Calculated properties

According to DD-r2SCANH, BeSi2C3 (P63/mmc) has a DD-r²SCANH direct–fundamental gap difference E_g,dir − E_g of 1.26 eV.

According to DD-r2SCANH with spin-orbit coupling, K4LiMg2GaAs4 (I-42m) has a DD-r²SCANH direct–fundamental gap difference E_g,dir − E_g of 0.04 eV.

At the DD-r2SCANH with spin-orbit coupling level, BaTa2O6 (Cmcm) shows a DD-r²SCANH direct–fundamental gap difference E_g,dir − E_g of 0.08 eV.

At the DD-r2SCANH with spin-orbit coupling level, LiAgAu2Ti2O6 (Cmcm) shows a DD-r²SCANH direct–fundamental gap difference E_g,dir − E_g of 0.12 eV.

According to DD-r2SCANH with spin-orbit coupling, HgZn3Te4 (Pmn2_1) has a DD-r²SCANH direct–fundamental gap difference E_g,dir − E_g of 0.00 eV.

According to DD-r2SCANH with spin-orbit coupling, NaSbSe2 (P21/c) has a DD-r²SCANH direct–fundamental gap difference E_g,dir − E_g of 0.01 eV.

According to DD-r2SCANH with spin-orbit coupling, sulvanite-type Cu3TaS4 (P-43m) has a DD-r²SCANH direct–fundamental gap difference E_g,dir − E_g of 0.53 eV.

At the DD-r2SCANH with spin-orbit coupling level, ZnMoO4 (I-4) shows a DD-r²SCANH direct–fundamental gap difference E_g,dir − E_g of 0.00 eV.